DD-RSH-CAM predicts that an Ir-for-Al substitution in zinc blende AlP (F-43m) (remark: spin-orbit coupling matters here, and is left out; less sure for a partly filled d or f shell) has a (+2/+1) thermodynamic transition level above the valence band edge of 0.43 eV, a (+2/+1) thermodynamic transition level below the conduction band edge of 2.06 eV, a (+1/0) thermodynamic transition level above the valence band edge of 1.08 eV, a (+1/0) thermodynamic transition level below the conduction band edge of 1.41 eV, a (0/-1) thermodynamic transition level above the valence band edge of 1.63 eV and a (0/-1) thermodynamic transition level below the conduction band edge of 0.86 eV.
r2SCAN+rVV10//rev-vdW-DF2 predicts that Rh(CH2CHCH2)2 adsorbed on Rh(111) precovered with 3.8 I per nm² (1.57 nm² cell) (remark: the same calculation in rev-vdW-DF2 missed its lab check on clean surfaces; the clean surface was searched harder than the layer; the slab's lower magnetic state isn't used; the clean surface's cell may differ in width) has an adsorption energy difference from the bare surface (positive if weaker) of 0.69 eV.
r2SCAN meta-GGA gives a Zn atom (bonded to 4 O; 3.72 Å from the defect) at interstitial H (charge -1; as H on metal; nearest metals In at 1.7 Å, Zn at 1.8 Å, In at 2.1 Å, In at 3.3 Å and In at 3.4 Å) in a-In-Zn-O (cation ratio In:Zn = 2:1) (remark: such values missed their lab check; a learned potential made the glass; usually not the lowest form at this charge) a ⁶⁷Zn quadrupolar coupling constant C_Q of 41.8 MHz and an electric-field-gradient (EFG) asymmetry η of 0.03.
HSE06 on r2SCAN geometries gives an O atom (neighbours Ga at 1.84 Å (which has 4 O), Ga at 1.85 Å (4 O), Ga at 2.09 Å (4 O); 2.84 Å from the defect) at an O vacancy with one H 2.5 Å away (charge 0; as H on metal; the missing O was bonded to 3 Ga; the metals nearest to the vacant site are Ga at 1.8 Å, Ga at 1.8 Å, Ga at 2.5 Å, Ga at 3.1 Å and Ga at 3.4 Å) in amorphous Ga2O3 (remark: a learned potential made the glass; this form is never the stable one in HSE06) a s-projected atomic spin population (PAW sphere) of 0.011 electrons and a p-orbital spin population in the atom's PAW sphere of 0.050 electrons.
HSE06-D3(BJ)//r2SCAN+rVV10 gives a neutral S atom on Si's site in clean 2×1 Si(001) with all top-layer sites occupied by antimony (surface supercell of 2.36 nm²) (remark: r2SCAN+rVV10 missed its lab check; includes a rearrangement of the surface; may include the trapping of the dopant's carrier) an energy of the atom in the third layer between the dimer rows relative to the ninth layer of -0.25 eV and an energy of the atom in the third layer under a dimer row relative to the ninth layer of -0.38 eV.
r2SCAN meta-GGA predicts that an O atom (bonded to 3 Ga; 2.70 Å from the defect) at an O vacancy holding two H (charge +2; as one H on metal and a hydroxyl; the missing O was bonded to 1 In and 2 Ga; nearest metals Ga at 1.8 Å, Ga at 1.9 Å, In at 2.5 Å, Ga at 3.2 Å and Ga at 3.6 Å) in a-In-Ga-O (cation ratio In:Ga = 1:5) (remark: such values missed their lab check; a learned potential made the glass) has a ¹⁷O quadrupole coupling constant (C_Q) of 5.85 MHz and an electric-field-gradient (EFG) asymmetry η of 0.28.
r2SCAN + one-dimensional multiphonon theory with HSE06 coupling predicts that a B-for-Mg substitution in B1 MgO (spin-polarized, total moment 0 μB at charge state +1 and 1 μB at charge state 0) (remark: such values missed their lab check badly, and real capture can be far faster) has a direct multiphonon hole capture cross-section at 300 K, charge state 0 of 5e-24 cm².
HSE06 hybrid DFT gives a pair made of a Ti-for-Hf substitution and a F-for-O substitution in monoclinic HfO2 (charge 0, spin 1/2, on the O site with 3 Hf at a mean 2.08 Å, about C1 symmetry, nucleus: O with 1 Ti at 2.00 Å and 2 Hf at 2.04 to 2.11 Å, 2.0 Å from the atom with the most spin) a p-orbital spin population in the atom's PAW sphere of -0.006 electrons.
r2SCAN meta-GGA predicts that Cr at the coincidence interface of Ir(111) with O-terminated α-quartz SiO2(0001) (most stable interstitial site, one solute atom per 0.83 nm², matched at 13:4 surface cells, rotated by 13.9°, SiO2 strained by -0.4% and -0.4%) (remark: not checked against measurements; an idealized interface, with no sites tried inside the SiO2; the partner has distorted) has a dopant or impurity segregation energy, bulk Ir substitutional site as zero (negative if trapped) of -1.91 eV.
rev-vdW-DF2 predicts that the reaction Ni(CO)4* → Ni(CO)3* + CO* on Al/Ni-terminated NiAl(110) precovered with 2.1 CH3CH(CH2)CH3 per nm² (A = 0.94 nm²) (remark: this method missed its lab check on clean surfaces' barriers; no saddle, as the path falls straight to the products; the top lies below the separated reactants or products) has an E_max of the proposed path vs. gas-phase reactant of -1.61 eV.
HSE06 hybrid DFT gives a pair made of a Cl-for-O substitution and an Al-for-Zr substitution in monoclinic ZrO2 (charge +1, spin 1/2, on the O site with 3 Zr at a mean 2.09 Å, about C1 symmetry, nucleus: Zr with 7 O at 2.01 to 2.41 Å, 2.17 Å from the atom with the most spin) (remark: this charge is never the stable one; the isotropic part is numerically unsure by about 3 MHz; the isotropic part lacks core polarization) a ⁹¹Zr isotropic hyperfine coupling constant of 11.7 MHz.
r2SCAN meta-GGA predicts that an O atom (bonded to 2 In and 1 Ga; to 2 In and 2 Ga without the defect; 3.19 Å from the defect) at an O vacancy holding two H (charge +2; as one H on metal and a hydroxyl; the missing O was bonded to 2 In and 1 Ga; nearest metals Ga at 1.9 Å, In at 2.2 Å, In at 2.2 Å, In at 3.4 Å and In at 3.7 Å) in amorphous In-Ga oxide (In:Ga = 2:1) (remark: such values missed their lab check; a learned potential made the glass) has a ¹⁷O quadrupole coupling constant (C_Q) of 3.67 MHz and an electric-field-gradient (EFG) asymmetry η of 0.25.
harmonic transition-state theory on RPBE//rev-vdW-DF2 predicts that the elementary step Ru(acac)2(CO)2(ads) → Ru(acac)(CO)2(ads) + acac(ads) on C2H5-precovered Ru(0001) (4.4 C2H5/nm²) (1.59 nm² cell, acac: acetylacetonate) (remark: the layer rearranges into a higher form than its reference, and a lower one may exist; the search may have missed a lower arrangement of the layer; a lower path may have been missed; may be too fast, as any rise to the separated fragments isn't counted; the reactant is unbound in this method, so this means little) has a log10 k_fwd (s⁻¹) at 200 °C of -1.1, a log10 k_fwd (s⁻¹) at 300 °C of 1.6 and a log10 k_fwd (s⁻¹) at 400 °C of 3.5.
TASK on r2SCAN geometries predicts that Li-doped ZnTe (F-43m, 2.8×10²⁰ cm⁻³, 1.56% of Zn sites substituted) (regular array of uncharged dopant atoms, r2SCAN+rVV10-optimized cell of the undoped host, spin-orbit effects omitted) (remark: not checked against measurements) has a p/NA of 1.
HSE06 on r2SCAN geometries gives an O atom (bonded to 1 Ga and 3 Zn; 3.58 Å from the defect) at interstitial H (charge -1; as H on metal; nearest metals Zn at 1.6 Å, Zn at 1.8 Å, Zn at 3.0 Å, Zn at 3.0 Å and Zn at 3.2 Å) in a-Ga-Zn-O (cation ratio Ga:Zn = 1:5) (remark: such values missed their lab check; a learned potential made the glass; usually not the lowest form at this charge) a ¹⁷O quadrupole coupling constant (C_Q) of 2.96 MHz.
HISS predicts that a Si-for-B substitution in cubic BN (spin-polarized, total moment 0 μB at charge state +1 and 1 μB at charge state 0) (remark: one charge is never the lowest (negative U); such values missed their lab check) has a vertical photoionisation energy for electron release from charge state 0 of 1.03 eV and a vertical emission energy for radiative capture of a hole by the defect in charge state 0 of 5.62 eV.
r2SCAN meta-GGA predicts that co-substituted orthorhombic ZrO2 (space group Pbcn, No. 60) with 3.12% Sc occupancy of the cation sites and 1.56% Cl occupancy of the anion sites (zero pressure, one Zr31ScO63Cl SQS) (remark: not checked against measurements) has an energy relative to the polar orthorhombic Pca2_1 phase of 66.3 meV per formula unit.
r2SCAN meta-GGA predicts that an Ir-for-Ga substitution in monoclinic ordered Ga0.125Al0.875N (Cm) (atomically ordered alloy) has a nearest-neighbour distance dNN of Ir (neighbour: N), charge -1 of 2.09 Å, a Δr(Ir) from the lattice site, q = -1 of 0.16 Å, a nearest-neighbour distance dNN of Ir (neighbour: N), charge -2 of 2.04 Å, a Δr(Ir) from the lattice site, q = -2 of 0.48 Å, a nearest-neighbour distance dNN of Ir (neighbour: N), charge -3 of 2.04 Å and a Δr(Ir) from the lattice site, q = -3 of 0.54 Å.
DD-r2SCAN gives a N-for-O substitution in ordered Hf0.5Zr0.5O2 (Pc) (O site, 2 Hf + 1 Zr neighbours at a mean 2.11 Å, net moment 1 μB at charge +2 and 0 μB at charge +1, metastable form at charge +2) (remark: the host also self-traps holes; such values missed their lab check) a vertical emission energy for radiative capture of a hole by the defect in charge state +1 of 0.60 eV and a vertical optical ionization energy, hole to the valence band, initial charge state +2 of 3.44 eV.
HSE06 (partly with r2SCAN force constants) + T-matrix and Boltzmann transport gives a Ce-for-Al substitution in wurtzite AlN (1 × 10²⁰ cm⁻³ neutral defects, each with 1 unpaired spin, at 300 K within the RTA) (remark: the same calculation in r2SCAN missed its lab check; leaves out scattering by the defect's spin or reorientation) a phonon frequency at 50% thermal conductivity accumulation of 6.7 THz and a Λph at 50% cumulative κph of 47 nm.
r2SCAN+rVV10 predicts that the reaction Ti-O + CH3OH → Ti-OCH3 + H-O of one molecule with one Ti-O bond in non-crystalline TiO2 (for one 1.93 Å Ti–O bond selected for low product energy, attacked Ti coordinated by 5 O, leaving O by 2 Ti, Ti–O–Ti angle 155°) (remark: a learned potential made the glass) has a calculated Γ-point band gap of the cell before the molecule is introduced of 3.00 eV and a calculated supercell band gap at Γ with the unreacted molecule nearby of 2.84 eV.
r2SCAN+rVV10 on rev-vdW-DF2 geometries predicts that an ordered monolayer of the phosphonic acid C18H39O3P (R-PO(OH)2 → RPO3H* + ½ H2, R = octadecyl) on clean tantalum (110) surface (remark: not checked against measurements; a small difference, which magnifies errors) has an incremental reaction energy per added molecule (4.35 → 5.21 nm⁻², negative if exothermic) of -5.1 eV.
r2SCAN + T-matrix and Boltzmann transport predicts that a vanadium-for-In substitution in rhombohedral ZnInGaO4 (R3m) (ordered host, 1×10²⁰ defects per cm³ in charge state +2, excluding free-carrier scattering) (remark: this method missed its lab check on dopants that give free carriers; the defect's scattering is probably a little low; the change in the bonds probably reaches beyond the atoms calculated; the real, disordered material conducts heat much less well) has an avg. phonon-defect relaxation rate 1/τ_def (f = 1 THz) of 1.0 ns⁻¹ and an avg. phonon-defect relaxation rate 1/τ_def (f = 1.5 THz) of 5.9 ns⁻¹.
HSE06 hybrid DFT gives a pair made of Te on a lattice site and S on a lattice site in diamond cubic Si (spin-polarized, total moment 0 μB at charge state +2 and 1 μB at charge state +1) (remark: such values missed their lab check) a Franck–Condon energy EFC in final charge state +2, from the ground-state geometry of initial charge state +1 of 0.03 eV, a SHR in charge state +2, from the geometry of charge state +1 of 0.88, an effective phonon energy ħΩ in charge state +2, along the +2/+1 configuration coordinate of 29 meV, a Franck–Condon energy EFC in final charge state +1, from the ground-state geometry of initial charge state +2 of 0.02 eV, a SHR in charge state +1, from the geometry of charge state +2 of 0.83 and an effective phonon energy ħΩ in charge state +1, along the +2/+1 configuration coordinate of 28 meV.
PBEsol on HSE06 geometries gives Cu on Zn's site next to interstitial Li in wurtzite ZnO (P63mc) (charge +1, spin 1/2, about C1 symmetry, nucleus: O with 4 Zn at 1.96 to 1.98 Å, 4.87 Å from the atom with the most spin) an a_iso(¹⁷O) of -1.37 MHz, an anisotropic part b of the ¹⁷O hyperfine interaction (A∥ = a_iso + 2b) of -1.96 MHz, a ¹⁷O CQ of -0.53 MHz and a Voronoi spin population of the atom of 0.011 electrons.
r2SCAN meta-GGA predicts that a F interstitial defect in hexagonal Ti5Si3 (P63/mcm) (HF/H2 atmosphere at 1 bar per gas, in the absence of compound formation) (remark: not checked against measurements; beyond the dilute limit, so only a formal value) has a log10 of the fluorine solubility (atoms per host atom) at 100 °C of 14.9, a log10 of the fluorine solubility (atoms per host atom) at 400 °C of 6.0 and a log10 of the fluorine solubility (atoms per host atom) at 800 °C of 1.9.
RPBE on rescaled r2SCAN geometries gives a S interstitial defect in cubic W (Pm-3n) (P_S2 = 1 bar, solid solution only, compounds not considered) (remark: not checked against measurements) a log10 of the sulfur solubility (atoms per host atom) at 100 °C of -52.1, a log10 of the sulfur solubility (atoms per host atom) at 400 °C of -31.3 and a log10 of the sulfur solubility (atoms per host atom) at 800 °C of -21.6.
dielectric-dependent r2SCAN hybrid on r2SCAN geometries predicts that substitutional Be on the Si site at the Si-core 90° Shockley partial in the basal plane of hexagonal SiC (P63mc) (4H polytype, Burgers vector 1/3⟨1-100⟩, line along ⟨11-20⟩, glide plane (0001), core structure: glide set, with the double-period reconstruction, one defect per 12.3 Å of line) (remark: the same calculation in r2SCAN missed its lab check in Si) has a defect–dislocation binding energy at midgap EF, q = 0 at the core and q = -2 in the bulk, positive for attraction of 2.01 eV.
r2SCAN meta-GGA predicts that W on Si's site in RuSi (Pm-3m) has a net Bader charge of tungsten of 1.05 e, a local magnetic moment on W of 0 μB, an Ω_rel of 7.6 Å^3, a d_min(W-Ru) of 2.56 Å and a d_min(W-Si) of 2.93 Å.
RPBE ΔSCF on r2SCAN+rVV10 geometries gives a W atom (in Cl4W; bonded to 4 Cl, and to N and Ti of the surface) of reacted WCl6 (split into Cl4W (on N and Ti) and 2 × Cl (on Ti)) on pristine TiN (100) facet (surface coverage 0.86 nm⁻²) (remark: not checked against measurements; other products may be lower; less sure for a transition metal in a compound) a XPS chemical shift of W 4f7/2 vs. W bonded to 6 Cl in WCl6(g) (adsorbate-free surface work function added) of -8.14 eV.
r2SCAN (VASP) predicts that Li in an interstitial site at the intrinsic (111) stacking fault in cubic GaAs (F-43m) (q = +1, with respect to the lowest-energy bulk site on the polar fault's low-energy side) (remark: not checked against measurements; a relaxation didn't converge; uncertain by about 0.005 eV from the potential step across the fault) has an E_site (11.1 Å from the fault midplane toward the cation face, neighbors: 4 Ga + 6 As) of 0.139 eV and a site energy at 11.9 Å from the fault center toward the anion face, next to 4 Ga and 6 As of 0.140 eV.
HISS gives a pair made of C on a lattice site and C on a lattice site in diamond-cubic Ge (Fd-3m) (total magnetization (μB): 0 for q = -2, 1 for q = -3, metastable minimum for q = -2) (remark: a lower electronic state was found; the pair isn't bound at some charges; such barriers missed their lab check, and real ones can be far lower) a classical barrier to electron trapping by the defect in charge state -2, from configuration-coordinate curves of 0.01 eV, a Marcus activation energy for electron capture by the defect in charge state -2 of 0.02 eV and a Marcus barrier for hole capture in charge state -3 of 0.51 eV.